Computed values

| Compound | Symmetry | Functional | Remark | Heat of formation [eV/atom] |
|---|---|---|---|---|
| VHf3CN3 | I4mm, tetragonal | r2SCAN meta-GGA | not the ground state | -1.6 |
| CuCdGaS3 | Cm | PET-OMAD-S (machine-learned potential) | - | -0.6 |
| Ni2Ta | I4/mmm, tetragonal | MACE-MPA-0 (machine-learned potential) | - | -0.3 |
| Si3As4 | P-43m, cubic | GGA-PBEsol | - | 0.0 |
| Y2Rh3Ge | R-3m | r2SCAN meta-GGA | - | -0.9 |
| YFr3F6 | I4/m, tetragonal | PET-MAD-S 1.6+D3(BJ) (machine-learned potential) | - | -3.5 |
| LuFrTe2 | P63/mmc, hexagonal | rVV10 | - | -1.3 |
| Hf2MoPt | Fm-3m | r2SCAN meta-GGA | - | -0.7 |